With r²SCAN, we obtain for Be4SiN4 (Cm, no. 8) a net spin moment of 0.00 μ_B/atom.